PBEsol run on Cs6CdC48 in Cmmm, wavelength: 633, thickness: 10 finished: redness (a*) = 47, CIELAB yellow-blue coordinate b* = 7, C*ab = 47, fraction of incident solar radiation absorbed by a flat surface = 55 %, visible light transmission (VLT) at 10 nm film thickness = 93 %, spectral width of the hyperbolic region = 1.11 eV
derived from G0W0 from r2SCAN run on NaLi2As in P6_3/mmc, start: r²SCAN finished: distance of the one-shot GW band gap from 2.3 eV = 0.30 eV
r2SCAN with spin-orbit coupling run on Li2LaSbS4 in C2 finished: CBM Rashba splitting parameter calculated with r²SCAN = 1.43 eV Å, fraction of the CBM spin texture along a single axis (r2SCAN) = 100 %, r²SCAN-calculated overall uniaxial share of spin polarisation at the conduction band edge = 99 %, valley splitting at the valence band maximum (r2SCAN) = 0.000 meV
PBEsol run on ScMgZr in P4mm finished: logarithmically averaged phonon energy ħω_log = 14.7 meV, defect-free London length λL = 79 nm, ξ_clean = 263 nm, Fermi-surface variation of the superconducting energy gap Δ = 150 %, electron–phonon coupling constant times mean square phonon energy = 142 meV²
rev-vdW-DF2 run on AlNBr4 in C2/m finished: ΔEf = -0.71 eV atom⁻¹
r²SCAN run on NaTaSe2 in P6_3/mmc finished: V/N = 20.2 Å³ per atom
r2SCAN+D4 run on Ga4P3SCl in Pmn2_1 finished: magnetization M = 0.00 μ_B/atom
r2SCAN+rVV10 run on CoCuSi2 in Fm-3m finished: magnetization M = 0.00 μ_B/atom
r2SCAN+rVV10 run on Ca3Sn4Te7 in R-3m finished: magnetization M = 0.00 μ_B/atom
HSE06 run on BeIBr in Pmm2 finished: theoretical minimum direct energy gap = 3.84 eV
r²SCAN run on Zr3B4C in P63/mmc finished: density ρ = 6.21 g cm⁻³, energy relative to the most stable decomposition products = 30 meV/atom, energy of cohesion = 7.20 eV atom⁻¹, D(EF) = 0.11 per eV per atom
r²SCAN run on Sc2PCl2 in P-3m1 finished: resistivity ρ at 300 K = 27.0 μΩ·cm